First-principles data

gas-phase reaction [AlEt3]2 → 2 AlEt3
functional: CCSD(T)//PBE0-D3(BJ)
dissociation enthalpy (T = 298 K): 91.9 kJ mol⁻¹

gas-phase reaction [BiI3]2 → 2 BiI3
functional: ωB97M-V//PBE0-D3(BJ)
remark: not checked against measurements
dissociation enthalpy (T = 298 K): 46.3 kJ mol⁻¹
Gibbs free energy of reaction at 298 K and 1 bar: -7 kJ mol⁻¹
Gibbs free energy of reaction at 500 K and 1 bar: -48 kJ mol⁻¹
Gibbs free energy of reaction at 700 K and 1 bar: -89 kJ mol⁻¹

the gas-phase reaction [ScCl3]2 → 2 ScCl3
functional: ωB97M(2)//PBE0-D3(BJ)
remark: not checked against measurements
dissociation enthalpy (T = 298 K): 207.8 kJ mol⁻¹

gas-phase reaction [AlMe2I]2 → 2 AlMe2I
functional: ωB97M-V//PBE0-D3(BJ)
dissociation enthalpy (T = 298 K): 113.8 kJ mol⁻¹
Gibbs free energy of reaction at 298 K and 1 bar: 56 kJ mol⁻¹
Gibbs free energy of reaction at 500 K and 1 bar: 17 kJ mol⁻¹
Gibbs free energy of reaction at 700 K and 1 bar: -21 kJ mol⁻¹

gas-phase reaction [Ag(OH)]2 → 2 Ag(OH)
functional: r²SCAN-D4//PBE0-D3(BJ)
remark: not checked against measurements
dissociation enthalpy (T = 298 K): 170.7 kJ mol⁻¹

the gas-phase reaction [CdBr2]2 → 2 CdBr2
functional: ωB97M-V//PBE0-D3(BJ)
remark: not checked against measurements
dissociation enthalpy (T = 298 K): 87.8 kJ mol⁻¹
Gibbs free energy of reaction at 298 K and 1 bar: 49 kJ mol⁻¹
Gibbs free energy of reaction at 500 K and 1 bar: 20 kJ mol⁻¹
Gibbs free energy of reaction at 700 K and 1 bar: -9 kJ mol⁻¹

gas-phase reaction [Ag(OEt)]2 → 2 Ag(OEt)
functional: PBE0-D3(BJ)
remark: not checked against measurements
dissociation enthalpy (T = 298 K): 166.2 kJ mol⁻¹
reaction entropy at 298 K and 1 bar: 187 J/(mol K)

gas-phase reaction [InMeCl2]2 → 2 InMeCl2
functional: r²SCAN-D4//PBE0-D3(BJ)
dissociation enthalpy (T = 298 K): 132.8 kJ mol⁻¹

gas-phase reaction [In(NMe2)]2 → 2 In(NMe2)
functional: r²SCAN-D4//PBE0-D3(BJ)
remark: not checked against measurements
dissociation enthalpy (T = 298 K): 114.7 kJ mol⁻¹

gas-phase reaction [GaPh3]2 → 2 GaPh3
functional: ωB97M(2)//PBE0-D3(BJ)
remark: not checked against measurements; the dimer is a loose pair
dissociation enthalpy (T = 298 K): 66.1 kJ mol⁻¹

gas-phase reaction [La(SiH3)3]2 → 2 La(SiH3)3
functional: ωB97M-V//PBE0-D3(BJ)
remark: not checked against measurements; a species has a lower, rearranged form
dissociation enthalpy (T = 298 K): 346.1 kJ mol⁻¹
Gibbs free energy of reaction at 298 K and 1 bar: 252 kJ mol⁻¹
Gibbs free energy of reaction at 500 K and 1 bar: 192 kJ mol⁻¹
Gibbs free energy of reaction at 700 K and 1 bar: 135 kJ mol⁻¹

gas-phase reaction [Ta(OEt)5]2 → 2 Ta(OEt)5
functional: ωB97M-V//PBE0-D3(BJ)
remark: not checked against measurements
dissociation enthalpy (T = 298 K): 175.7 kJ mol⁻¹
Gibbs free energy of reaction at 298 K and 1 bar: 102 kJ mol⁻¹
Gibbs free energy of reaction at 500 K and 1 bar: 52 kJ mol⁻¹
Gibbs free energy of reaction at 700 K and 1 bar: 4 kJ mol⁻¹

gas-phase reaction [Mo(OEt)4]2 → 2 Mo(OEt)4
functional: ωB97M(2)//PBE0-D3(BJ)
remark: not checked against measurements; a ground state's spin is unsure
dissociation enthalpy (T = 298 K): 208.8 kJ mol⁻¹

the gas-phase reaction [GeEt2]2 → 2 GeEt2
functional: CCSD(T)//PBE0-D3(BJ)
remark: not checked against measurements
dissociation enthalpy (T = 298 K): 171.1 kJ mol⁻¹

the gas-phase reaction [GaCl2(OMe)]2 → 2 GaCl2(OMe)
functional: ωB97M(2)//PBE0-D3(BJ)
remark: not checked against measurements
dissociation enthalpy (T = 298 K): 225.3 kJ mol⁻¹

gas-phase reaction [B(OEt)3]2 → 2 B(OEt)3
functional: r²SCAN-D4//PBE0-D3(BJ)
remark: not checked against measurements; the dimer is a loose pair
dissociation enthalpy (T = 298 K): 29.0 kJ mol⁻¹

gas-phase reaction [Lu(OH)3]2 → 2 Lu(OH)3
functional: PBE0-D3(BJ)
remark: not checked against measurements
dissociation enthalpy (T = 298 K): 285.2 kJ mol⁻¹
reaction entropy at 298 K and 1 bar: 176 J/(mol K)

gas-phase reaction [Sn(OMe)4]2 → 2 Sn(OMe)4
functional: ωB97M(2)//PBE0-D3(BJ)
remark: not checked against measurements
dissociation enthalpy (T = 298 K): 149.4 kJ mol⁻¹

gas-phase reaction [AlH2(OtBu)]2 → 2 AlH2(OtBu)
functional: r²SCAN-D4//PBE0-D3(BJ)
remark: not checked against measurements
dissociation enthalpy (T = 298 K): 264.4 kJ mol⁻¹

gas-phase reaction [InHMe2]2 → 2 InHMe2
functional: r²SCAN-D4//PBE0-D3(BJ)
remark: not checked against measurements
dissociation enthalpy (T = 298 K): 102.6 kJ mol⁻¹

the gas-phase reaction [ZrEt4]2 → 2 ZrEt4
functional: ωB97M(2)//PBE0-D3(BJ)
remark: not checked against measurements
dissociation enthalpy (T = 298 K): 89.1 kJ mol⁻¹

gas-phase reaction [InMe2(OiPr)]2 → 2 InMe2(OiPr)
functional: PBE0-D3(BJ)
remark: not checked against measurements
dissociation enthalpy (T = 298 K): 203.9 kJ mol⁻¹
reaction entropy at 298 K and 1 bar: 223 J/(mol K)

gas-phase reaction [InMe2(SH)]2 → 2 InMe2(SH)
functional: ωB97M-V//PBE0-D3(BJ)
remark: not checked against measurements
dissociation enthalpy (T = 298 K): 138.7 kJ mol⁻¹
Gibbs free energy of reaction at 298 K and 1 bar: 77 kJ mol⁻¹
Gibbs free energy of reaction at 500 K and 1 bar: 33 kJ mol⁻¹
Gibbs free energy of reaction at 700 K and 1 bar: -10 kJ mol⁻¹

the gas-phase reaction [InMe2Et]2 → 2 InMe2Et
functional: r²SCAN-D4//PBE0-D3(BJ)
dissociation enthalpy (T = 298 K): 45.4 kJ mol⁻¹